First-principles data

Compound; System; Method; WBO for the La–sulfuryl O bond of the ligand; Wiberg bond index (WBI) between La and the hydroxo ligand; WBI_min(La–OH2); Maximum La–OH₂ Wiberg bond index
aqueous [La(SO4)(OH)(H2O)6]; "distorted dodecahedral, singlet, ligand bound by 1 sulfuryl O; ligand, in any protonation state: sulfate"; ωB97M-V/SMD//B3LYP-D4 with no outer waters; 0.34; 0.52; 0.19; 0.26